Simulation summary

When BiOF (Pnma) is calculated with r2SCAN+rVV10, the gap slope with pressure is -19.0 meV/GPa, the calculated gap slope with log volume is 1.49 eV, the calculated least direct gap slope with log volume is 0.62 eV and the hydrostatic bulk modulus is 78.3 GPa. We ran r2SCAN+rVV10 on SrLaCuSe2S (Cmcm) and found that its gap slope with pressure is -30.5 meV/GPa, its calculated gap slope with log volume is 1.64 eV, its calculated least direct gap slope with log volume is 0.13 eV and its hydrostatic bulk modulus is 53.8 GPa.